{"compound": "dissociation of an isolated AlOCl molecule into AlO and Cl⁻ upon capture of a free electron", "method": "PBE0-D3(BJ)//ωB97X-D3(BJ)", "remark": "not checked against measurements", "0 K thermochemical threshold energy [eV]": 0.74}
{"compound": "H2O2 adsorbed on hydroxylated monoclinic ZrO2(-111), with 4.5 bridging OH per nm²", "system": "coverage 0.75 per nm², reacted: split into O2H (on Zr) and H (on O), 1 O-H bond opened", "method": "ωB97M-V//r2SCAN+rVV10", "remark": "not checked against measurements; other products may be lower", "reactive adsorption energy from the gas (negative if exothermic) [eV]": -1.54}
{"compound": "C2 adsorbed on Si-terminated ZrSi2(021) (axes c < a < b)", "method": "r2SCAN+rVV10//rev-vdW-DF2", "remark": "the same calculation in rev-vdW-DF2 missed its lab check", "energy of formation from CH4(g) and H2(g) [eV]": 3.50}
{"compound": "amorphous mixed oxide of indium, gallium and zinc in the atomic proportions 1:1:4", "system": "O atom (bonded to 4 Zn; 3.18 Å from the defect) at an O vacancy holding one H (charge +1; as H on metal; the missing O was bonded to 4 Zn; nearest metals Zn at 2.0 Å, Zn at 2.0 Å, Zn at 2.0 Å, Zn at 3.0 Å and Zn at 3.4 Å)", "method": "r2SCAN meta-GGA", "remark": "such values missed their lab check; a learned potential made the glass", "oxygen-17 quadrupolar coupling C_Q [MHz]": -1.83, "quadrupolar asymmetry": 0.51}
{"compound": "the 180° domain wall on (10-10) in wurtzite Al0.667Gd0.333N", "system": "the zigzag inversion boundary IDB*, one random arrangement of 216 sites", "method": "r2SCAN on r2SCAN+rVV10 geometries", "remark": "not checked against measurements; the walls aren't all flat", "domain-wall energy [mJ/m²]": 100, "mean DW migration barrier, planar wall, per step [mJ/m²]": 377}
{"compound": "the gas-phase reaction SbH2(OtBu) → SbH2(OH) + Me2C=CH2", "method": "ωB97M-V//PBE0-D3(BJ)", "remark": "not checked against measurements", "reaction enthalpy at 298 K [kJ/mol]": 60.6, "Gibbs free energy change of the reaction at 298 K and 1 bar [kJ/mol]": 9, "Gibbs free energy change of the reaction at 500 K and 1 bar [kJ/mol]": -26, "Gibbs free energy change of the reaction at 700 K and 1 bar [kJ/mol]": -62}
{"compound": "atomic Cl adsorbed on Si-terminated C54-TiSi2(111) precovered with 8.8 Si per nm²", "system": "1.36 nm² cell", "method": "RPBE//rev-vdW-DF2", "remark": "the same calculation in rev-vdW-DF2 missed its lab check on clean surfaces", "ΔE_ads (negative for stable adsorption) [eV]": -2.92, "E_ads − E_ads(clean surface), positive if weaker [eV]": -0.06}
{"compound": "a parallel bilayer of HfS2 in AbC CaB stacking", "system": "sites lettered from the bottom, anions in capitals", "method": "HSE06-D3(BJ) on r2SCAN+rVV10 geometries", "remark": "not checked against measurements; sensitive to the layer spacing, which this method didn't relax", "ΔE_stack vs. AbC AbC [meV per unit cell]": 112.27}